Simulation summary

NbCr (space group Pm-3m), (110) surface, 8.7 Å film
functional: DFT-PBEsol
calculated band-gap energy: 0.00 eV